crystal, space group, method, theoretical least direct gap [eV]
CCl2La2, P-3m1, r2SCAN+rVV10, 0.65
LaYF6, Pmn21, HSE06, 9.74
H2SeSi, Pnna, r2SCAN+D4, 3.39
BiLuO6Ra2, Fm-3m, HSE06, 3.22